DFT results

r2SCAN run on Ag solute at the Σ17 (530)[001] symmetrical tilt GB in bcc Mo, area per solute atom of 0.87 nm² (remark: not checked against measurements) finished: FS segregation energy with the solute staying at the site exposed by cleavage, substitutional site in bulk Mo as zero (negative = bound) = -1.53 eV